Task: estimate the WC result for the (10-10) surface of NiAs-type CrSb (space group P63/mmc) (3.4 Å film).
Answer: magnetic moment 1.6 μB/atom

Q: What does GGA-PBE give for a neutral Li-on-Si antisite in LiSiNO (space group Pca21) (32-atom cell)?
A: The net spin moment of the cell is 3 μB and the largest spin moment on one atom is 0.514 μB.

Task: estimate the GGA-PBE result for a (010)-oriented AlGa₅P₆ surface (space group Cm) (5.8 Å slab).
Answer: ionization potential 5.5 eV

Q: What does SevenNet-l3i5 (machine-learned potential) give for a Ge substitutional on P (GeP) (next to 1 Al, 2 B and 1 P) in AlBP₂ (space group C2/m) (1 in every 24 substituted) (remark: doubtful: it includes the strain energy of another functional's geometry)?
A: The substitution energy is 0.8 eV.

Q: What does PBE+D3(BJ) give for a neutral S vacancy defect (VS) (next to 2 Mo and 1 W) in NbW₂MoS₈ (space group Pmm2) (24 atoms per supercell)?
A: The mean outward shift of the defect site's first shell of neighbours is -0.021 Å and the largest shift of a host atom is 0.041 Å.

Task: estimate the GGA-PBEsol result for a (100)-oriented Co₂Al₃ surface (space group C2/m) (11.1 Å slab).
Answer: mean distance to the nearest neighbour 2.374 Å, distance between the film's outermost nuclei 9.633 Å and shortest distance between two atoms 2.333 Å

Task: estimate the LDA result for a Nb substitutional on Ti (NbTi) in TiMoS₃Se (space group P3m1) (1 in every 4 substituted) (remark: doubtful).
Answer: density of states within about 0.4 eV of the Fermi level 0.325 states/eV per atom

Task: estimate the mBJ result for K₄AgAuAs₂ (space group C2/m).
Answer: theoretical band gap 1.9 eV

Q: What does GGA-PBEsol give for the (100) surface of PtNi3Al4 (space group Cmmm) (8.7 Å film)?
A: The mean distance to the nearest neighbour is 2.462 Å, the distance between the film's outermost nuclei is 8.360 Å and the shortest distance between two atoms is 2.411 Å.

Q: What does LDA give for a (101̄0)-oriented B8 magnesium telluride surface (7.3 Å slab)?
A: The ionization potential is 5.8 eV.

Q: What does GGA-PBEsol give for BaSrTiNbO₆ (space group Pmmm)?
A: The formation energy is -3.1 eV/atom.

Q: What does PET-MAD-S 1.6 (machine-learned potential) give for Mg₂Cu₃Si (space group P6₃/mmc)?
A: The volume is 14 Å³/atom.